Simulation summary

Sn$_4$Se$_3$Te, 2D sheet, in-plane ε$_{xx}$ = ε$_{yy}$ = +0.75%
functional: HSE06
calculated band gap: 1.53 eV